DFT results

## α-cristobalite SiO2(101) with 4.9 single silanols per nm², reaction O-Si(NCO)3* + NH3 → O-Si(NCO)2(NH2)* + HNCO (co-reactant's ligand exchange; following O-H* + Si(NCO)4 → O-Si(NCO)3* + HNCO; the grafted Si is bonded to one O of the surface), 1.63 nm² cell
transition-state theory on rev-vdW-DF2//r²SCAN+rVV10 results
remark: r2SCAN+rVV10 missed its lab check on barriers; other bonds change too; the reference surface relaxed to a lower form
lg(r/s⁻¹) per vacant site for reaction from the gas phase at 100 °C and 1 Torr: -3.3
lg(r/s⁻¹) per vacant site for reaction from the gas phase at 200 °C and 1 Torr: -2.2
lg(r/s⁻¹) per vacant site for reaction from the gas phase at 300 °C and 1 Torr: -1.5
lg(r/s⁻¹) per vacant site for reaction from the gas phase at 400 °C and 1 Torr: -1.0
log10(k/s⁻¹) from the adsorbed state at 100 °C: 0.1
log10(k/s⁻¹) from the adsorbed state at 200 °C: 2.9